First-principles data

1. yuanjiangite (AuSn), under biaxial strain of +1% in the (11-20) plane: GGA-PBE density of electronic states g(E) within roughly 0.2 eV on either side of the Fermi level 0.339 states/eV per atom, average vF 11.15 10⁵ m/s, energy difference ΔE with respect to the unstrained lattice 0.963 meV per atom, mean biaxial stress (tension positive) 0.682 GPa
2. W2MoC3 (P-6m2): GGA-PBE density of electronic states g(E) within roughly 0.2 eV on either side of the Fermi level 0.179 states/eV per atom
3. trigonal AgCuGa (P3m1): GGA-PBEsol density of electronic states g(E) within roughly 0.2 eV on either side of the Fermi level 0.303 states/eV per atom, average vF 9.784 10⁵ m/s, Voigt–Reuss–Hill shear modulus 27.92 GPa, VRH-averaged elastic modulus E 77.42 GPa, C11 151.0 GPa, C12 104.0 GPa
4. ScCu2Si2 (I4/mmm): DFT-LDA density of electronic states g(E) within roughly 0.2 eV on either side of the Fermi level 0.226 states/eV per atom